Simulation summary

Calculations on a (001)-oriented film of ordered Sc₀.₅Al₀.₅N (approx. thickness: 8 Å, orientation: {100} (parent cubic basis), substitution: Ga for outermost Sc) with hybrid DFT (HSE06) yield a computed smallest valence-to-conduction band gap at the same k-point of 2.599 eV.

Calculations on BiSnLa₆ (P4/mmm, No. 123) with DFT (LDA) yield a DOS within ~0.4 eV of E_F of 1.142 states/eV per atom.

Calculations on GaZn₃Ca (Fmm2, No. 42) with optB88-vdW yield a DOS within ~0.4 eV of E_F of 0.410 states/eV per atom.

Calculations on a (100)-oriented surface of Mo₂V₇ (C2/m, No. 12) (film thickness 9.0 Å) with DFT-PBEsol yield a DOS within ~0.2 eV of E_F of 1.204 states/eV per atom.